Calculated properties

Q: What does r2SCAN+SOC give for Cd1 F6 In1 Li1 [P4_2nm]?
A: The r²SCAN energy gap with spin-orbit interaction is 4.69 eV.

Task: estimate the r2SCAN+SOC result for Al2 Se4 Te1 [I4/m].
Answer: r²SCAN energy gap with spin-orbit interaction 1.60 eV

Q: What does r2SCAN+SOC give for cesium tetrachloroplatinate(II) [P4/mmm]?
A: The r²SCAN energy gap with spin-orbit interaction is 2.08 eV.

Q: What does r2SCAN+SOC give for C30H18N4 [P-1]?
A: The r²SCAN energy gap with spin-orbit interaction is 0.72 eV.

When Cu3 Lu1 S3 (trigonal, P-3) is measured, the band gap is 1.5 eV (thermal gap from conductivity).
Task: estimate the r2SCAN+SOC result for Cu3 Lu1 S3 [R-3].
Answer: r²SCAN energy gap with spin-orbit interaction 1.70 eV

Q: What does r2SCAN+SOC give for Ac1 As1 Cu1 H1 [P3m1]?
A: The r²SCAN energy gap with spin-orbit interaction is 0.40 eV.

Experimentally, LiMgBi (F-43m) has a band gap of 0.4 eV (antifluorite type).
Task: estimate the r2SCAN+SOC result for half-Heusler LiMgBi.
Answer: r²SCAN energy gap with spin-orbit interaction 0.56 eV

Experiment gives BeTe (F-43m) a band gap of 2.8 eV (indirect).
Q: What does r2SCAN+SOC give for beryllium telluride [P4_2/mnm]?
A: The r²SCAN energy gap with spin-orbit interaction is 2.03 eV.

Task: estimate the r2SCAN+SOC result for ordered Mg0.5Cd0.5Se [Pmn2_1].
Answer: r²SCAN energy gap with spin-orbit interaction 1.51 eV

Q: What does r2SCAN+SOC give for C15H11NS [Cmc2_1]?
A: The r²SCAN energy gap with spin-orbit interaction is 2.54 eV.

In experiments on Ag8 Ge1 S6 (Pna21), the band gap is 1.39 eV (single crystal, photocurrent quantum yield spectra).
Q: What does r2SCAN+SOC give for Ag8 Ge1 S6 [Pna2_1]?
A: The r²SCAN energy gap with spin-orbit interaction is 0.93 eV.

Task: estimate the r2SCAN+SOC result for Cl7 Ge1 Rb3 [P4/mbm].
Answer: r²SCAN energy gap with spin-orbit interaction 2.56 eV

Q: What does r2SCAN+SOC give for rubidium tellurite [C2/m]?
A: The r²SCAN energy gap with spin-orbit interaction is 3.96 eV.

Task: estimate the r2SCAN+SOC result for C2H3KS3 [P2_1/c].
Answer: r²SCAN energy gap with spin-orbit interaction 2.48 eV

Q: What does r2SCAN+SOC give for Au1 K2 P1 [Cmcm]?
A: The r²SCAN energy gap with spin-orbit interaction is 1.04 eV.

Q: What does r2SCAN+SOC give for Ag2InAsTe4 [I-4]?
A: The r²SCAN energy gap with spin-orbit interaction is 0.63 eV.